{"formula": "adsorbed AlCl₃ on amorphous Ta₂O₅ at an OH coverage of 4.7 groups per nm²", "case": "molecular adsorbate, areal density 0.79 nm⁻²", "xc": "rev-vdW-DF2//r²SCAN+rVV10", "remark": "not checked against measurements; partly dissociated, with a bond stretched by over 18%; one small patch, and a learned potential made the glass; the surface is metastable, as it has a lower form", "energy of adsorption from half an isolated Al₂Cl₆ molecule [eV]": -1.65}
{"formula": "AlCl₃ on the bare (0001) facet of hexagonal La₂O₃", "case": "molecular adsorbate, areal density 0.83 nm⁻²", "xc": "ωB97M-V//r²SCAN+rVV10", "remark": "not checked against measurements", "energy of adsorption from half an isolated Al₂Cl₆ molecule [eV]": -2.95}
{"formula": "free-standing porous graphene (one hexagon of six atoms removed, all 6 edge atoms singly H-terminated) with one HF molecule on it", "xc": "rev-vdW-DF2 on r²SCAN+rVV10 geometries", "remark": "r2SCAN+rVV10 missed its lab check on the few such cases measured", "adsorption energy at the physisorption minimum (negative for binding) [eV]": -0.198}
{"formula": "H-covered GaP(001)-2×2", "case": "reaction GaCH3(g) → GaCH3* (adsorption of a growth species), one H on each dimer, 1.18 nm² cell", "xc": "RPBE//r²SCAN+rVV10", "remark": "not checked against measurements", "adsorption energy (negative if bound) [eV]": -0.19}
{"formula": "AlCl3 adsorbed on bare rutile SnO2(110)", "case": "coverage 0.78 per nm², intact", "xc": "HSE06-D3//r²SCAN+rVV10", "remark": "not checked against measurements; partly dissociated, with a bond stretched by over 18%; depends on the slab's thickness", "energy of adsorption from half an isolated Al₂Cl₆ molecule [eV]": -2.87}
{"formula": "adsorbed AlCl₃ on a fluorinated monoclinic HfO₂ (1̄11) surface carrying 18.3 F atoms per nm²", "case": "molecular adsorbate, areal density 0.76 nm⁻²", "xc": "RPBE-D3//r²SCAN+rVV10", "remark": "not checked against measurements; the surface is metastable, as it has a lower form; a bond of the surface opens", "energy of adsorption from half an isolated Al₂Cl₆ molecule [eV]": -0.65}
{"formula": "AlMe2Cl adsorbed on hydroxylated α-Al2O3(1-102), with 4.1 terminal OH and 4.1 bridging OH per nm²", "case": "molecular adsorbate, areal density 0.82 nm⁻²", "xc": "RPBE-D3//r²SCAN+rVV10", "remark": "not checked against measurements", "Ead with ½ E([AlMe2Cl]2) as the gas-phase reference [eV]": -1.46}
{"formula": "mixed-dimer (2×4) reconstruction of clean InP(001)", "case": "reaction As2(g) → As2* (adsorption of a growth species), 2.77 nm² simulation cell", "xc": "rev-vdW-DF2//r²SCAN+rVV10", "remark": "not checked against measurements; a bond of the slab itself opens", "adsorption energy (negative values indicate binding) [eV]": -2.54}
{"formula": "AlCl₃ over fluorinated rutile TiO₂(110) bearing F at 5.2 nm⁻² in terminal and 5.2 nm⁻² in bridging sites", "case": "molecular adsorbate, areal density 0.87 nm⁻²", "xc": "rev-vdW-DF2//r²SCAN+rVV10", "remark": "not checked against measurements; the gap nearly closes, so it's sensitive to the cell and method; depends on the slab's thickness; the surface is metastable, as it has a lower form", "energy of adsorption from half an isolated Al₂Cl₆ molecule [eV]": -0.27}
{"formula": "bare AlN (112̄0) surface", "case": "reaction GaCH3(g) → GaCH3* (adsorption of a growth species), computational cell spanning 1.07 nm^2", "xc": "rev-vdW-DF2//r²SCAN+rVV10", "remark": "not checked against measurements", "adsorption energy (negative if bound) [eV]": -2.24}
{"formula": "AlCl₃ adsorbed on the bare a-InGaZnO₄ surface (a = amorphous)", "case": "molecular adsorbate, areal density 0.86 nm⁻²", "xc": "rev-vdW-DF2//r²SCAN+rVV10", "remark": "not checked against measurements; one small patch, and a learned potential made the glass", "energy of adsorption from half an isolated Al₂Cl₆ molecule [eV]": -2.73}
{"formula": "AlMe2Cl adsorbed on α-cristobalite SiO2(101) with 4.9 single silanols per nm²", "case": "molecular adsorbate, areal density 0.61 nm⁻²", "xc": "HSE06-D3//r²SCAN+rVV10", "remark": "the same calculation in r2SCAN+rVV10 missed its lab check", "Ead with ½ E([AlMe2Cl]2) as the gas-phase reference [eV]": -0.76}